Computed values

rev-vdW-DF2 run on reaction Mo(cyclo[C(CH2)CHCHCHCHCH])(PhMe)* → Mo(PhMe)* + cyclo[C(CH2)CHCHCHCHCH]* on Mo(110) finished: modulus of the imaginary harmonic frequency of the transition structure on a rigid slab = 110 cm^-1, total net Bader charge of the adsorbed species in the TS geometry = -2.37 e, ZPE correction to the forward barrier = 0.00 eV
DFT (r2SCAN) run on O-deficient orthorhombic Pca2_1 HfO2 with uncompensated vacancies on 3.12% of the O sites, sharing the in-plane lattice of the polar phase's (001) film at -2% biaxial strain, in the orientation where its own energy is lowest, Hf32O62 computational cell (remark: not checked against measurements) finished: relative energy with respect to the ferroelectric Pca2_1 film = -19.8 meV per formula unit
LDA on r2SCAN+rVV10 geometries run on substitutional Ta on the Hf site paired with N on the O site at the 180° domain wall on (010) in o-phase HfO2 (space group 29, Pca2₁), tetragonal mode preserved across the wall, polar layers in registry, charge state 0, defect pair at (0, 0, 0) and (0.25, -0.25, 0.25) in the nonpolar parent cell, 3-fold coordinated O site, one pair per 53 Å² of wall, wall motion with O remaining inside its cation tetrahedron (remark: not checked against measurements; may be far too low, as this method favours a form midway through the step) finished: barrier to domain-wall motion in the defect-free reference, same wall area = 0.191 eV
PBEsol on rescaled RPBE geometries run on Ni (Fm-3m, #225), I at an interstitial site (I_{i}), FM host, most favourable site, I delivered from HI with H2 given off (remark: not checked against measurements; the lowest interstitial has a host atom off its site, which may take a high barrier to reach; in the undisturbed crystal it would dissolve less, bind to vacancies more strongly and perhaps move faster; the small cell strains the interstitial, raising its energy) finished: solution energy without ZPE correction = 6.67 eV, dissolution energy with RPBE zero-point correction = 6.68 eV